Simulation summary

| Compound | Symmetry | Method | Volume [Å³ per atom] |
|---|---|---|---|
| trigonal Bi4GeSe7 | P-3m1, no. 164 | rev-vdW-DF2 | 28.0 |